Simulation summary

compound & space group & case & method & remark & result \\
\hline
C1 Hf1 & Fm$\bar{3}$m, #225 & vacancy-mediated migration of copper, replacing carbon, with a carbon-site vacancy as its partner & HSE06 on r²SCAN geometries & not checked against measurements; a hybrid on so coarse a k-mesh is unreliable in a metal; activation energies built on it missed their lab check & migration barrier (in all three dimensions) 3.56 eV \\
Al1 N1 & - & migration of the gold interstitial, path: the lowest for long-range travel within one plane, charge +1 & DFT (PBEsol) & not checked against measurements & migration barrier 1.17 eV; migration volume (positive if pressure raises the barrier) 2.1 Å³; slope of the migration barrier with tensile biaxial strain in the (001) plane -82 meV/%; slope of the migration barrier with tensile strain under uniaxial stress along [100] (minimum over orientations) -33 meV/%; slope of the migration barrier with tensile strain under uniaxial stress along [100] (maximum over orientations) -20 meV/% \\
zinc-blende SiGe & F$\bar{4}$3m, #216 & migration of the chromium interstitial, an ordered alloy, path: the lowest for long-range travel, charge +1 & r2SCAN meta-GGA & not checked against measurements & migration barrier 0.62 eV \\
WC & P-6m2 & Na migration by the vacancy mechanism, on W's site, paired with a vacancy of W & r2SCAN meta-GGA & not checked against measurements; activation energies built on it missed their lab check & migration barrier (within the (001) plane) 3.79 eV; upper bound on the migration barrier (in all three dimensions) 4.23 eV; top of the highest hop in which the guest moves (above the lowest guest-vacancy pair) 1.03 eV \\